Simulation summary

## yttrium(III) fluoride, neutral F-site vacancy (V_F) (on the site with bonds of Y 2.29, Y 2.30, Y 2.50 Å), orthorhombic, neutral charge state, unpaired electrons: 1
RPA+ on r2SCAN's orbitals results
remark: not checked against measurements
formation energy (against half a free F2 molecule): 7.01 eV